First-principles data

| Formula | Space group | System | Functional | Remark | Result |
|---|---|---|---|---|---|
| Al2Sc3Zn | P4/mmm | - | N12 | - | density of states within about 0.2 eV of the Fermi energy 0.579 states/eV per atom |
| AuPt3Zn4 | P4/mmm | - | r2SCAN | - | density of states within about 0.2 eV of the Fermi energy 0.227 states/eV per atom |
| NbPtSi | Pnma | (010) surface plane, film thickness 3.8 Å | PBEsol | - | density of states within about 0.2 eV of the Fermi energy 0.840 states/eV per atom |
| ZrPo | P63/mmc | (10-10) surface, 16.3 Å film | BLYP | - | density of states within about 0.2 eV of the Fermi energy 0.692 states/eV per atom |
| Al5Co2Ni2Pt | P4/mmm | (110) surface plane, film thickness 8.0 Å | vdW-DF2 | - | density of states within about 0.2 eV of the Fermi energy 0.552 states/eV per atom |
| AuGaHf4N2 | P-6m2 | (11-20) surface plane, film thickness 8.0 Å | r2SCAN+SOC | doubtful: the k-mesh, or the interpolation on it, may be too coarse | density of states within about 0.2 eV of the Fermi energy 0.545 states/eV per atom |
| D019 Co3Pt | - | (0001) surface plane, film thickness 4.1 Å | HSE06 | - | density of states within about 0.2 eV of the Fermi energy 0.357 states/eV per atom; spin polarization near EF -41.68 %; highest spin moment of any atom 2.219 μ_B |
| Al4Ge2RhY2 | I4/mmm | (100) surface plane, film thickness 6.2 Å | N12 | - | density of states within about 0.2 eV of the Fermi energy 0.494 states/eV per atom |
| AuGa | Pnma | (110) surface plane, film thickness 6.2 Å | SG4 | - | density of states within about 0.2 eV of the Fermi energy 0.280 states/eV per atom |
| InPd2Sr | P6_3/mmc | (10-10) surface plane, film thickness 4.0 Å | r2SCAN | doubtful | density of states within about 0.2 eV of the Fermi energy 0.524 states/eV per atom |
| CaPd5Sc4 | - | (110) thin film, thickness ≈ 9 Å, indices referred to the ordered cell, Ba substituted for the outermost Ca | HSE06 | - | density of states within about 0.2 eV of the Fermi energy 0.515 states/eV per atom |
| Au5Ba2Ga | - | (100) thin film, thickness: approx. 10 Å, indexing: ordered cell | PBEsol | - | density of states within about 0.2 eV of the Fermi energy 0.435 states/eV per atom |
| AlFeHfRh | - | (110) thin film, ~9 Å thick, outermost Al replaced by In | HSE12 | - | density of states within about 0.2 eV of the Fermi energy 0.194 states/eV per atom; spin polarization near EF 33.37 %; highest spin moment of any atom 2.616 μ_B |
| Au5Ba | P6/mmm | - | r2SCAN+rVV10 | - | density of states within about 0.2 eV of the Fermi energy 0.357 states/eV per atom |
| FeCoNi | - | (001) film, about 11 Å thick (on the ordered crystal's own axes) | PBEsol | - | density of states within about 0.2 eV of the Fermi energy 0.992 states/eV per atom; spin polarization near EF -66.50 %; highest spin moment of any atom 2.935 μ_B |
| Sc2Y3 | - | (001) thin film, film thickness ca. 8 Å, Miller–Bravais indices {11-21} in the hexagonal parent, La substitution at the outermost Sc positions | PBEsol | - | density of states within about 0.2 eV of the Fermi energy 1.760 states/eV per atom |
| Ag3Cu4 | I4/mmm | - | LDA | - | density of states within about 0.2 eV of the Fermi energy 0.291 states/eV per atom |
| IrSr2Zn | R3m | - | HSE06 | - | density of states within about 0.2 eV of the Fermi energy 0.611 states/eV per atom; Fermi-surface average of vF 5.053 10⁵ m/s |
| SeV2 | P4/nmm | freestanding sheet, 2 monolayers | r2SCAN+D3(BJ) | - | density of states within about 0.2 eV of the Fermi energy 0.760 states/eV per atom |
| Ni2AgSn | Ama2 | - | WC | - | density of states within about 0.2 eV of the Fermi energy 0.665 states/eV per atom |
| GeSi3C | R-3m | - | r2SCAN+SOC | - | density of states within about 0.2 eV of the Fermi energy 0.045 states/eV per atom |
| LuAgSn | P63mc | (11-20) surface, 9.2 Å film | r2SCAN | - | density of states within about 0.2 eV of the Fermi energy 0.183 states/eV per atom |
| Bi2CoIn6 | P-62m | (10-10) surface plane, film thickness 6.9 Å | LDA | doubtful | density of states within about 0.2 eV of the Fermi energy 0.661 states/eV per atom |
| CuNiTe | - | (001) thin film, thickness: approx. 12 Å, indexing: ordered cell | HSE06 | - | density of states within about 0.2 eV of the Fermi energy 0.386 states/eV per atom |
| Sc3Sn | Pm-3m | (111) surface plane, film thickness 5.1 Å | PBEsol | - | density of states within about 0.2 eV of the Fermi energy 1.569 states/eV per atom |
| CaGe6Ni4 | I-42m | (001) surface plane, film thickness 13.1 Å | HSE06 | - | density of states within about 0.2 eV of the Fermi energy 0.292 states/eV per atom |
| CoSe2 | Fd-3m | (001) surface plane, film thickness 4.8 Å | LDA | - | density of states within about 0.2 eV of the Fermi energy 0.786 states/eV per atom |
| RhPt2B | Pmmn | (100) surface, 8.3 Å film | HSE12s | doubtful: the cells may differ in a second way, such as a distortion that only some of them made, so their differences needn't come from the stated change | density of states within about 0.2 eV of the Fermi energy 0.466 states/eV per atom |
| ScCo6Ge6 | P6/mmm | (10-11) surface, 3.8 Å film | LDA | - | density of states within about 0.2 eV of the Fermi energy 0.824 states/eV per atom |
| Nb5Mn4Ru | P4/mmm | (110) surface, 4.3 Å film | HSE06 | - | density of states within about 0.2 eV of the Fermi energy 0.526 states/eV per atom; spin polarization near EF -20.32 %; highest spin moment of any atom 3.412 μ_B |
| AgAuZr2 | P4/mmm | (110) surface plane, film thickness 4.3 Å | WC | - | density of states within about 0.2 eV of the Fermi energy 1.756 states/eV per atom |
| Ta2RuN3 | P-62m | - | optB88-vdW | - | density of states within about 0.2 eV of the Fermi energy 0.445 states/eV per atom |